First-principles data

## CuPtSb (space group F-43m), neutral Pt vacancy, 24-atom cell, from the pure elements
PET-OMAD-S (machine-learned potential) results
defect formation enthalpy ΔHf: 1.0 eV

## CdSn2S3 (space group Imm2), sheet, 2 layers
N12-SX results
calculated minimum direct band gap: 1.496 eV

## tetragonal LaAu₃In₄ (space group P4/mmm), Inᵢ× defect, cell size N_atoms = 32
HSE06 hybrid DFT results
average DOS within approximately ±0.4 eV of the Fermi level: 0.299 states/eV per atom

## rhombohedral CoNi₂Sn₄ (space group R3̄m), Fe_Ni defect, 1 of 8 replaced
SOGGA results
remark: doubtful
cell spin magnetic moment: 1.656 Bohr magnetons

## ZnAl (space group P4/mmm)
DFT (PBEsol) results
average DOS within approximately ±0.4 eV of the Fermi level: 0.323 states/eV per atom

## Bi2InS4Cl (space group C2/m)
DFT (PBEsol) results
mean atomic volume: 23 A^3/atom

## NbFeNi2 (space group I4/mmm), Ta substituting for Nb, 1 in 9
DFT (PBEsol) results
energy of substitution: -0.2 eV

## rhombohedral Mg₃Zr₂ (space group R3̄m)
PET-MAD-S 1.6 (machine-learned potential) results
mean atomic volume: 23 A^3/atom